Simulation summary

Compound & Case & Functional & Remark & Result \\
\hline
a-Si$_3$N$_4$ surface bearing 4.3 NH$_2$ groups and 4.3 NH groups per nm² & reaction [C8H17O3P]H* + MoO2Cl2 → [C8H17O3P]MoO2Cl* + HCl at a full inhibitor layer of octylphosphonic acid (bound by OctPO3H2 + NH2* → PC8H18O3* + NH3; 4.3 per nm²), less one molecule per cell,, A = 1.16 nm² per cell & HSE06-D3(BJ)//r²SCAN+rVV10 & not checked against measurements; an unconfirmed saddle; its edge-sharing tetrahedra may be unusually reactive; one patch of a glass that a learned potential made; the reference layer relaxed to a lower form; the slab has a lower form & E$_{TS}$ relative to the separated reactants -0.06 eV; activation energy from the adsorbed state 0.55 eV \\
bare TiN(100) & reaction MoO2Cl2 → MoO2Cl* + Cl* at a full inhibitor layer of iodoethane (bound by EtI → C2H5* + I*; 1.7 per nm²), less one molecule per cell,, 1.78 nm² cell, gas at 10 Pa & transition-state theory on optB88-vdW//r²SCAN+rVV10 & not checked against measurements; an unconfirmed saddle; its electronic state is in doubt; with estimated vibrations & Arrhenius activation energy E$_a$ with the adsorbed state as initial state, T = 400 °C 1.29 eV; decadic logarithm of the rate coefficient in s⁻¹ for reaction out of the adsorbed state at 400 °C 3.6; log10 of the reverse rate constant in s⁻¹ at 400 °C 10.2; log10(r$_{fwd}$ / s⁻¹) per site at 400 °C, reverse reaction neglected 3.5 \\